First-principles data

orthorhombic MoZr$_{3}$N$_{4}$ (Cmmm, #65), at 6 GPa by PBE+rVV10L → average DOS within approximately ±0.2 eV of the Fermi level 0.311 states/eV per atom